Computed values

dissociative electron ionisation of an isolated SiHBrI molecule giving neutral SiHI, Br⁺ and 2 outgoing electrons was studied in B2GP-PLYP-D3(BJ)//ωB97X-D3(BJ) (remark: not checked against measurements), where its 0 K thermochemical threshold energy equals 14.35 eV.
Within transition-state theory on HSE06-D3(BJ)//r²SCAN+rVV10, MoO2Cl2 adsorbed on a full inhibitor layer of aniline (bound by aniline → C6H6N* + H*; 1.4 per nm²), less one molecule per cell, on dried amorphous SiO$_2$ surface exposing strained Si sites (free OH density 1.4 nm⁻²) (slab cell with a surface area of 1.45 nm²) (remark: not checked against measurements; its electronic state is in doubt; one patch of a glass that a learned potential made; the slab has a lower form; with estimated vibrations) is found to have an Arrhenius activation energy of molecular desorption at 400 °C of 0.61 eV, a log10 of the first-order rate constant for molecular desorption in s⁻¹ at 250 °C of 11.4 and a log10 of the first-order rate constant for molecular desorption in s⁻¹ at 400 °C of 12.7.
gaseous Re(NMe2) (name: (dimethylamido)rhenium) was studied in ωB97M-V//ωB97X-D3(BJ) (remark: a ground state's spin is unsure), where its cation relaxation energy (E$_{relaxed}$ − E$_{neutral}$ geometry) equals -0.03 eV.
a free-standing (111) slab of polar orthorhombic (Pca21) HfO$_2$ with 5 cation layers (polar c axis, coverage of 5 H$_2$O per 45 Å² on each face) was studied in r²SCAN+rVV10 (remark: not checked against measurements), where its mean metal–ligand bond distance ⟨d⟩ in metal layer 1 numbered from the positive polar face equals 2.114 angstrom, its mean metal–ligand bond distance ⟨d⟩ in metal layer 2 numbered from the positive polar face equals 2.120 angstrom, its mean metal–ligand bond distance ⟨d⟩ in metal layer 3 numbered from the positive polar face equals 2.122 angstrom, its mean metal–ligand bond distance ⟨d⟩ in metal layer 4 numbered from the positive polar face equals 2.121 angstrom and its mean metal–ligand bond distance ⟨d⟩ in metal layer 5 numbered from the positive polar face equals 2.125 angstrom.